DFT results

formula	method	remark	electronic contribution to the dielectric constant	static dielectric constant
a-Si0.44B0.37P0.19O1.91	r2SCAN+rVV10	a learned potential made the glass	2.15	3.80
a-Si0.88P0.12O2.06	r2SCAN+rVV10	a learned potential made the glass	2.20	4.01
amorphous Al61La25Ti14 oxide	r2SCAN+rVV10	a learned potential made the glass	3.51	15.3
amorphous Ge35Ga7Se58	r2SCAN+rVV10	a learned potential made the glass	8.22	14.6
a-Ge0.07As0.07Sb0.23Te0.63	r2SCAN+rVV10	a learned potential made the glass	21.0	50.9
a-HfSiAlOxNy (Hf:Si:Al = 74:19:7, O:N = 52:48)	r2SCAN+rVV10	a learned potential made the glass	5.21	19.3
a-As0.45S0.55	r2SCAN+rVV10	a learned potential made the glass	6.45	10.1
a-Si0.75La0.11Mg0.08K0.06O1.775	r2SCAN+rVV10	a learned potential made the glass	2.47	6.83
a-Zr0.7Al0.3O1.85	r2SCAN+rVV10	a learned potential made the glass	4.19	18.7
amorphous Hf45Si34Al11Y10 oxide	r2SCAN+rVV10	a learned potential made the glass	3.40	12.3
a-As0.24Se0.76	r2SCAN+rVV10	a learned potential made the glass	7.99	11.1
a-Ga0.74Sn0.26O1.63	r2SCAN+rVV10	a learned potential made the glass	3.84	12.7
amorphous Ge8P7Se54S31	r2SCAN+rVV10	a learned potential made the glass	6.00	8.73
amorphous Si77Y18B5 oxynitride with 43% N	r2SCAN+rVV10	a learned potential made the glass	3.26	8.17
amorphous Ge17As8Se75	r2SCAN+rVV10	a learned potential made the glass	6.55	8.92
a-ZrLaOxNy (Zr:La = 85:15, O:N = 70:30)	r2SCAN+rVV10	a learned potential made the glass	5.54	27.3
a-SiCaOxNy (Si:Ca = 95:5, O:N = 48:52)	r2SCAN+rVV10	a learned potential made the glass	3.23	6.98
a-Si0.65Mg0.35O1.65	r2SCAN+rVV10	a learned potential made the glass	2.43	5.96
amorphous Hf59La41 oxynitride with 29% N	r2SCAN+rVV10	a learned potential made the glass	5.06	24.3
a-Si–B–N–H (20 at.% Si, 29 at.% B, 21 at.% N and 30 at.% H, 1.978 g/cc)	r2SCAN+rVV10	a learned potential made the glass	6.00	8.75
a-Hf0.7Si0.3O2	r2SCAN+rVV10	a learned potential made the glass	3.64	14.2
a-In0.41Sn0.23Zn0.22W0.14O1.715	r2SCAN+rVV10	a learned potential made the glass	4.29	15.8
amorphous Al48Li35Si17 oxide	r2SCAN+rVV10	a learned potential made the glass	2.55	8.02
a-Hf0.53Ti0.19Ta0.18Zr0.1O2.09	r2SCAN+rVV10	a learned potential made the glass	4.62	21.4